First-principles data

At the r2SCAN shifted to the HSE06 gap level, ScTaIr₂Sb₂ (space group Pmn2₁, #31) shows a theoretical E$_{onset}$ − E$_g$ of 0.84 eV, a direct absorption onset at α = 10 μm⁻¹ of 2.49 eV, an absorption coefficient at 589 nm from direct transitions of 0.93 per μm and a theoretical maximum power conversion efficiency of a 0.5 μm thick solar cell from direct absorption of 11.7 %.
According to r2SCAN+SOC, rhombohedral La$_2$SF$_4$ (space group R$\bar{3}$m) has a r2SCAN E$_g$ w/ SOC of 3.86 eV.
At the r2SCAN+U+rVV10 level, Tl3Mn2I8 (space group C2/m) shows an intraband plasma frequency of 1.11 eV, a v$_F$,rms of 2.56 ×10⁵ m/s, an electrical resistivity times electron MFP of 105 ×10⁻¹⁶ Ω m², a minimum plasma frequency of 0.56 eV, a ħω_p (max) of 1.42 eV and a ρλ product along the best axis of 68.7 ×10⁻¹⁶ Ω m².
At the r2SCAN+rVV10 level, Ba2N2S (space group C2/c) shows an average volume per atom of 24.2 A^3/atom.
According to DFT-r2SCAN, tetragonal TaPd$_5$As (space group P4/mmm) has an As NQCC (absolute value) of 68.3 MHz and a highest ν$_{NQR}$(As) of 34.2 MHz.
According to r2SCAN shifted to the HSE06 gap+SOC, monoclinic K$_2$PoCl$_8$ (space group C2/m) has a refractive index extrapolated to infinite wavelength of 1.85, an electronic dielectric constant of 3.42, a refractive index n (λ = 589 nm) of 1.94, a birefringence Δn at long wavelengths of 0.248, an optical birefringence at 589 nm of 0.292 and a constringence of 12.
According to r2SCAN+rVV10, Sr2GeSbAs (space group P21/m) has a nearest-neighbour Ge–As distance of 2.41 angstrom, a nearest-neighbour Ge–Sb distance of 2.78 angstrom and a nearest-neighbour Sr–As distance of 2.97 angstrom.
According to DFT-r2SCAN, cubic VCr$_3$ (space group Fm$\bar{3}$m) has a 400–700 nm absorption cross section per volume of a sphere in water in the small-particle limit of 6.9 μm²/μm³ and a 700–1350 nm absorption cross section per volume of a sphere in water in the small-particle limit of 5.5 μm²/μm³.
At the r2SCAN+rVV10 level, monoclinic FrH$_2$ (space group C2/m) shows a valence-band separation E$_{v1}$ − E$_{v2}$ of 0.04 eV.
According to DFT-r2SCAN, HfZn2Ge2 (space group Cmcm) has an unscreened Drude plasma frequency ħω_p of 3.96 eV, a minimum Drude plasma frequency over polarization directions of 3.03 eV, a first (lowest) plasmon energy of 16.97 eV, an α$_s$ (opaque sample) of 38 %, a luminous transmittance of a 10 nm thick film of 13 % and a spectral width of the hyperbolic regime of 0.00 eV.
At the r2SCAN+rVV10 level, Rb5NaAs2 (space group P63/mmc) shows a rubidium 4p occupation number per atom of 6.0, a mean energy of the filled rubidium 4p states measured from the valence band edge of -12.19 eV, an arsenic 4s occupation number per atom of 1.8, a mean energy of the filled arsenic 4s states measured from the valence band edge of -8.54 eV, an arsenic 4p occupation number per atom of 4.7 and a mean energy of the filled arsenic 4p states measured from the valence band edge of -0.40 eV.
At the DFT-r2SCAN level, orthorhombic Sr$_{12}$Cu$_5$In (space group Immm) shows a principal component of the electric field gradient at the indium site of 3.39 ×10²¹ V/m², a quadrupole asymmetry parameter for indium of 0.39, an In NQCC (absolute value) of 63.3 MHz and a highest ν$_{NQR}$(In) of 10.4 MHz.
According to r2SCAN+U+rVV10, tetragonal K$_4$W$_2$OCl$_{10}$ (space group I4/mmm) has a principal component of the electric field gradient at the tungsten site of -18.8 ×10²¹ V/m², a quadrupole asymmetry parameter for tungsten of 0.00, a principal component of the electric field gradient at the oxygen site of -0.89 ×10²¹ V/m², a quadrupole asymmetry parameter for oxygen of 0.05, an O NQCC (absolute value) of 0.548 MHz and a highest ν$_{NQR}$(O) of 0.164 MHz.
According to DFT-r2SCAN, Y2Au4Ga3Al (space group P-4m2) has a heat of formation of -0.70 eV/atom.
At the r2SCAN+rVV10 level, the 237Np Mössbauer spectrum of monoclinic Cs$_2$Np$_2$VSe$_6$ (space group C2/m) shows an isomeric shift of Np referred to NpAl$_2$ of 1 mm/s.
At the DFT-r2SCAN level, Zr2GeSi (space group P21/m) shows a principal component of the electric field gradient at the germanium site of -6.69 ×10²¹ V/m², a quadrupole asymmetry parameter for germanium of 0.62, a Ge NQCC (absolute value) of 31.7 MHz, a highest ν$_{NQR}$(Ge) of 5.12 MHz, a principal component of the electric field gradient at the silicon site of -2.07 ×10²¹ V/m² and a quadrupole asymmetry parameter for silicon of 0.08.
At the DFT-r2SCAN level, orthorhombic Sr$_3$Ag$_4$Ge$_4$ (space group Immm) shows an interband ε$_2$ at 0.5 eV of 49, an interband ε$_2$ at 0.75 eV of 30, an interband ε$_2$ at 1 eV of 17, an interband ε$_2$ at 1.25 eV of 15, an interband ε$_2$ at 1.5 eV of 9.7 and an interband ε$_2$ at 2 eV of 8.9.
At the DFT-HSE06 level, trigonal MgGaAlF$_6$ (space group P312) shows a theoretical minimum direct band gap of 6.06 eV and a theoretical electronic band gap E$_g$ with SOC included of 5.87 eV.
At the DFT-r2SCAN level, La2Pt4ZnGa3 (space group P-4m2) shows a Zn NQCC (absolute value) of 0.611 MHz and a highest ν$_{NQR}$(Zn) of 0.183 MHz.
At the DFT-r2SCAN level, tetragonal Y$_4$Mg$_3$Zn (space group P4/mmm) shows an average volume per atom of 26.4 A^3/atom.
At the DFT-r2SCAN level, hexagonal La$_3$Sc$_2$Sn$_3$ (space group P6$_3$/mcm) shows a tin 5s occupation number per atom of 1.4, a mean energy of the filled tin 5s states measured from the Fermi level of -7.15 eV, a tin 5p occupation number per atom of 3.1 and a mean energy of the filled tin 5p states measured from the Fermi level of -1.87 eV.
According to r2SCAN+rVV10, MgIn2Se4 (space group I-42m) has a heat of formation of -0.91 eV/atom.
At the r2SCAN+rVV10 level, monoclinic C$_5$H$_5$AgO$_4$ (space group P2$_1$) shows a silver 4d occupation number per atom of 9.9, a mean energy of the filled silver 4d states measured from the valence band edge of -1.97 eV, a hydrogen 1s occupation number per atom of 0.7, a mean energy of the filled hydrogen 1s states measured from the valence band edge of -5.87 eV, a carbon 2p occupation number per atom of 2.4 and a mean energy of the filled carbon 2p states measured from the valence band edge of -5.95 eV.
According to r2SCAN+rVV10, CsRbCa2P2 (space group P4mm) has a valence-band separation E$_{v1}$ − E$_{v2}$ of 0.12 eV.